{"compound": "AgIr4S8", "space_group": "C2/m", "method": "r2SCAN", "bulk modulus B [GPa]": 120}
{"compound": "RbAt", "space_group": "Fm-3m", "method": "r2SCAN+rVV10 shifted to the HSE06 gap", "static refractive index n(0)": 1.78, "optical dielectric constant": 3.17, "n at 589 nm": 1.83, "Abbe number Vd": 20, "direct absorption onset at α = 1 μm⁻¹ [eV]": 3.97, "calculated onset–gap separation (E_onset − E_gap) [eV]": 0.01}
{"compound": "C9H12ClCuN5O6", "space_group": "P-1, #2", "method": "HSE06", "calculated bandgap energy [eV]": 3.64}
{"compound": "PtSn", "space_group": "Pnma, #62", "method": "r2SCAN", "imaginary dielectric function ε2 (interband only) at 0.5 eV": 43, "imaginary dielectric function ε2 (interband only) at 0.75 eV": 29, "imaginary dielectric function ε2 (interband only) at 1 eV": 28, "imaginary dielectric function ε2 (interband only) at 1.25 eV": 26, "imaginary dielectric function ε2 (interband only) at 1.5 eV": 25, "imaginary dielectric function ε2 (interband only) at 2 eV": 29}
{"compound": "Fe2Pt8Zn", "space_group": "C2/m, #12", "method": "r2SCAN", "Fermi-level density of states [per eV per atom]": 0.64}
{"compound": "Cr3NiB2", "space_group": "Fmm2, #42", "method": "r2SCAN", "Fermi-level density of states [per eV per atom]": 0.42}
{"compound": "Ti6SnSb", "space_group": "Amm2, #38", "method": "r2SCAN", "smallest titanium–titanium separation d_min [Å]": 2.72, "shortest Ti–Sb distance [Å]": 2.84, "shortest Ti–Sn distance [Å]": 2.84}
{"compound": "Y2GaAlGe", "space_group": "Pmmn, #59", "method": "r2SCAN", "bare plasma frequency ωpl [eV]": 2.68, "root-mean-square Fermi velocity [×10⁵ m/s]": 4.27, "product of resistivity and mean free path [×10⁻¹⁶ Ω m²]": 31.9, "min. plasma freq. [eV]": 2.49, "ωp,max [eV]": 2.78, "ρ × λ (best axis) [×10⁻¹⁶ Ω m²]": 30.1}
{"compound": "C11H9AuCl3N", "space_group": "P-1", "method": "r2SCAN+rVV10 shifted to the HSE06 gap", "index of refraction at 57° to the b-axis for a wavelength of 589 nm": 1.84, "refractive index at 589 nm nearly normal to the bc plane": 2.08, "refractive index at 589 nm at 33° to the c axis": 2.11}
{"compound": "Rb5CrCl8", "space_group": "Cmmm", "method": "r2SCAN+U+rVV10", "c-axis hole effective mass [m_0]": 4.3}
{"compound": "Ti4Fe3Pt", "space_group": "P4/mmm, #123", "method": "r2SCAN", "Fermi-level density of states [per eV per atom]": 0.55}
{"compound": "La2RhSe", "space_group": "R-3m, #166", "method": "r2SCAN+rVV10", "per-atom electron population of the occupied Se(4p) states": 4.5, "occupied Se 4p band center relative to the Fermi level [eV]": -3.75}
{"compound": "Ru2IrO6", "space_group": "P321, #150", "method": "r2SCAN", "saturation magnetic polarisation Js [T]": 0.10, "spin polarisation P(EF) [%]": -14}
{"compound": "SrYCuTeSe2", "space_group": "Cmcm, #63", "method": "r2SCAN+rVV10", "avg. Bader vol. (Sr) [Å3]": 19.9, "avg. Bader vol. (Y) [Å3]": 15.3, "avg. Bader vol. (Cu) [Å3]": 15.0, "avg. Bader vol. (Te) [Å3]": 39.0, "avg. Bader vol. (Se) [Å3]": 35.1}
{"compound": "Sc4CoIn3", "space_group": "P4/mmm, #123", "method": "r2SCAN", "bare plasma frequency ωpl [eV]": 3.79, "root-mean-square Fermi velocity [×10⁵ m/s]": 5.48, "product of resistivity and mean free path [×10⁻¹⁶ Ω m²]": 20.9, "min. plasma freq. [eV]": 2.58, "ωp,max [eV]": 4.27, "ρ × λ (best axis) [×10⁻¹⁶ Ω m²]": 16.4}
{"compound": "Mg2MnTi2S6", "space_group": "C2/m, #12", "method": "r2SCAN", "average Bader charge of Mg [e]": 1.71, "average Bader charge of Mn [e]": 1.27, "average Bader charge of Ti [e]": 1.74, "average Bader charge of S [e]": -1.36}